Simulation summary

Crystal	Space group	Functional	Result
LiMgZnF6	P4_2nm, no. 102	r2SCAN meta-GGA	magnetic moment 0.1 μB per atom
CrMnIr6	P4/mmm, no. 123	r2SCAN meta-GGA	elastic constant (C11) 602 GPa; elastic constant (C12) 106 GPa; elastic constant (C13) 209 GPa; elastic constant (C33) 508 GPa; elastic constant (C44) 250 GPa; elastic constant (C66) 148 GPa
NiPdF2	R-3m, no. 166	r2SCAN+U+rVV10	magnetic moment 0.0 μB per atom
skutterudite ThOs4As12	-	r2SCAN meta-GGA	distance to the next valence band 0.07 eV
BaMgTe2O7	Ama2, no. 40	r2SCAN meta-GGA	electron effective mass 1.10 electron masses
Tl3CeNp2S6	C2/m, no. 12	r2SCAN+rVV10	mean Bader basin volume (Tl) 30.6 Å³; mean Bader basin volume (Ce) 20.5 Å³; mean Bader basin volume (Np) 21.1 Å³; mean Bader basin volume (S) 29.1 Å³
Mg2VWO6	P1, no. 1	r2SCAN+U	effective density of valence states at 300 K 1.2e+20 per cm³; distance to the next valence band of its spin 0.50 eV; distance to the valence top of the other spin 2.74 eV
La3MoO6	R-3	r2SCAN+U	electrons per atom (filled shells, La 5d) 1.2; band centre from the valence band top (filled shells, La 5d) -3.44 eV; electrons per atom (filled shells, La 4f) 0.2; band centre from the valence band top (filled shells, La 4f) -2.59 eV; electrons per atom (filled shells, Mo 4d) 4.0; band centre from the valence band top (filled shells, Mo 4d) -2.53 eV
TiV2Pd8	C2/m, no. 12	r2SCAN meta-GGA	mean Bader charge (Ti) 1.58 e; mean Bader charge (V) 1.18 e; mean Bader charge (Pd) -0.49 e
LiBaBi	P63/mmc	r2SCAN with spin–orbit coupling	valence spin splitting 0.00 meV; valence spin splitting coefficient α 0.00 eV Å; conduction spin splitting 0.00 meV; conduction spin splitting coefficient α 0.00 eV Å
MgTi4Te8	R-3m	r2SCAN+rVV10	formation energy -0.8 eV per atom
Ba2MgTe3	Pnma, no. 62	r2SCAN meta-GGA	r2SCAN gap without the coupling 1.93 eV
Y2PtAgGa4	Amm2, no. 38	r2SCAN meta-GGA	resistivity times mean free path along worst axis 35.2 ×10⁻¹⁶ Ω m²
TmY2N3	P-3m1, no. 164	r2SCAN meta-GGA	nearest neighbours (Tm–N) 2.41 Å; nearest neighbours (Y–N) 2.44 Å
Sc2Pd5Ag	Pbam, no. 55	r2SCAN meta-GGA	interband ε2 (0.5 eV) 8.7; interband ε2 (0.75 eV) 3.6; interband ε2 (1 eV) 2.1; interband ε2 (1.25 eV) 6.0; interband ε2 (1.5 eV) 18; interband ε2 (2 eV) 33
ZnCr2O7	P21	r2SCAN meta-GGA	elastic constant (C11) 65.9 GPa; elastic constant (C12) 1.1 GPa; elastic constant (C13) 20.0 GPa; elastic constant (C22) 13.5 GPa; elastic constant (C23) 5.9 GPa; elastic constant (C33) 35.2 GPa